First-principles data

Q: What does r²SCAN+rVV10 give for Ta3NbB(061) (Cmcm, no. 63)?
A: The work function is 4.5 eV.

Task: estimate the r²SCAN result for huntite-type TbGa3(BO3)4 (remark: 4f moments left out).
Answer: net moment 0.0 μB/atom

Q: What does BSE on r²SCAN give for ZrNF (P21/c, no. 14)?
A: The linear dichroism of the N K edge is 0.93 Mb and the depth of the N K edge's first peak under the conduction band by the Bethe-Salpeter equation is 0.3 eV.

Q: What does r²SCAN give for Cs8NaAu6 (R-3, no. 148)?
A: The density is 5.60 g/cm³, the energy above competing phases is 44 meV/atom, the cohesive energy is 2.07 eV/atom and the states at Fermi level is 0.47 per eV per atom.